Calculated properties

Task: estimate the r2SCAN shifted to the HSE06 gap result for CsTlBeF4 [P2_1/m, #11].
Answer: refractive index at 589 nm for light polarized nearly perpendicular to the ab plane 1.64, refractive index at 589 nm in a direction 3° from the a axis 1.66 and refractive index along the b axis at 589 nm 1.68

Q: What does hybrid DFT (HSE06) give for BaPt4As6 [C2/c, #15]?
A: The calculated direct gap E_g^dir is 0.65 eV, the calculated energy gap including spin-orbit interaction is 0.64 eV and the calculated lowest direct energy gap with spin–orbit effects is 0.71 eV.

Task: estimate the DFT (r2SCAN) result for Ag2Au4Sn3 [C2/m, #12].
Answer: occupation n_5p per Sn atom 2.7 and centre of gravity of the occupied Sn 5p states with respect to the Fermi energy -3.39 eV

Task: estimate the r2SCAN+U result for KCaPu2Br8 [P2/m, #10].
Answer: plasma energy ħω_p 0.37 eV, Fermi velocity v_F (rms) 0.69 ×10⁵ m/s, resistivity–mean free path product (ρλ) 258 ×10⁻¹⁶ Ω m², ħω_p,min 0.02 eV, maximum plasma frequency 0.64 eV and ρ_0λ along the best axis 86.8 ×10⁻¹⁶ Ω m²

Q: What does DFT (r2SCAN) give for Rb2H(BH4) [Imm2]?
A: The convex hull distance ΔE_hull is 42 meV per atom, the energy of cohesion is 2.78 eV/atom and the crystal density is 2.41 g cm⁻³.

Q: What does DFT (r2SCAN) give for ordered ScZr0.5Ti0.5P2 [P2/m, #10]?
A: The elastic modulus c46 is 29.1 GPa.

Q: What does r2SCAN+U+rVV10 give for ordered VI0.5Br2.5 [P1, #1]?
A: The volume per atom is 29.8 Å³/atom.

Task: estimate the DFT (r2SCAN) result for YTaRh2 [P4/mmm, #123].
Answer: bulk modulus B 151 GPa

Q: What does DFT (r2SCAN) give for Cs4BiPa3O12 [Im-3m, #229]?
A: The valence-band separation E_v1 − E_v2 is 0.00 eV.

Task: estimate the r2SCAN+rVV10 result for HgInI [P3m1].
Answer: volume per atom 34.4 Å³/atom

Task: estimate the DFT (r2SCAN) result for NbPd12Sn3 [P4/mmm, #123].
Answer: ρλ figure of merit along the worst transport axis 149 ×10⁻¹⁶ Ω m²

Task: estimate the GW (G₀W₀@r2SCAN) result for Li8TaNb7O24 [R3].
Answer: quasiparticle weight at the valence band maximum 0.75, quasi-particle pole strength at the conduction band bottom 0.79 and calculated energy gap including spin-orbit interaction 5.35 eV

Q: What does DFT (r2SCAN) give for WRh3 [Pmmn, #59]?
A: The g(E_F) is 0.85 per eV per atom.

Q: What does r2SCAN+rVV10 give for BaCu2SiSe3S [P1, #1]?
A: The EFG tensor eigenvalue V_zz for Ba is 5.45 ×10²¹ V/m², the asymmetry parameter of the electric field gradient at Ba is 0.47, the magnitude of e²qQ/h at the Ba site is 31.1 MHz, the highest-frequency Ba NQR line is 16.1 MHz, the EFG tensor eigenvalue V_zz for Si is -1.19 ×10²¹ V/m² and the asymmetry parameter of the electric field gradient at Si is 0.29.

Q: What does DFT (r2SCAN) give for Ba4BiSn3O12 [Im-3m, #229]?
A: The imaginary part of the interband dielectric function at 0.5 eV is 0.00, the imaginary part of the interband dielectric function at 0.75 eV is 0.00, the imaginary part of the interband dielectric function at 1 eV is 0.00, the imaginary part of the interband dielectric function at 1.25 eV is 0.00, the imaginary part of the interband dielectric function at 1.5 eV is 0.00 and the imaginary part of the interband dielectric function at 2 eV is 1.3.

Q: What does DFT (r2SCAN) give for Bi2CdO4 [I4_1/amd, #141]?
A: The EFG tensor eigenvalue V_zz for Cd is -5.22 ×10²¹ V/m² and the asymmetry parameter of the electric field gradient at Cd is 0.14.

Q: What does DFT (r2SCAN) give for LuFe2 [P6_3/mmc, #194]?
A: The mean Bader charge on lutetium atoms is 1.35 e and the mean Bader charge on iron atoms is -0.67 e.

Task: estimate the DFT (r2SCAN) result for NH4BPO4F [P2_13, #198].
Answer: nearest-neighbour N–H distance 1.02 Å, nearest-neighbour B–F distance 1.40 Å, nearest-neighbour B–O distance 1.46 Å and nearest-neighbour P–O distance 1.50 Å

Task: estimate the DFT (r2SCAN) result for Ag3Sc3SnSe8 [R-3m, #166].
Answer: plasma energy ħω_p 0.33 eV, Fermi velocity v_F (rms) 2.21 ×10⁵ m/s, ħω_p,min 0.19 eV, maximum plasma frequency 0.38 eV and ρ_0λ along the best axis 843 ×10⁻¹⁶ Ω m²

Task: estimate the DFT (r2SCAN) result for Mo2RhIr [Pmm2, #25].
Answer: perceptual lightness L* 82, a* value -1, yellowness (b*) -3 and chroma in the CIE L*a*b* colour space 3

Q: What does r2SCAN+U+rVV10 give for Cs3Cr2I9 [R-3c, #167]?
A: The mean Bader charge on cesium atoms is 0.83 e, the mean Bader charge on chromium atoms is 1.26 e and the mean Bader charge on iodine atoms is -0.56 e.

Q: What does r2SCAN shifted to the HSE06 gap give for Cs2Zn3PuF12 [R-3m, #166]?
A: The RI (long-wavelength limit) is 1.52, the high-frequency dielectric constant is 2.31, the real refractive index (589 nm) is 1.53, the birefringence in the long-wavelength limit is 0.028, the birefringence (λ = 589 nm) is 0.029 and the V_d is 56.

Task: estimate the r2SCAN+rVV10 shifted to the HSE06 gap result for Ag6Br5Cl [P3m1, #156].
Answer: RI (long-wavelength limit) 2.05, high-frequency dielectric constant 4.19, real refractive index (589 nm) 2.15, birefringence in the long-wavelength limit 0.082, birefringence (λ = 589 nm) 0.119 and direct absorption edge (α = 1 μm⁻¹) 2.50 eV

Q: What does r2SCAN + SOC give for Cs3AgCd2Br8 [P-3m1]?
A: The r2SCAN band gap with spin-orbit coupling is 2.47 eV.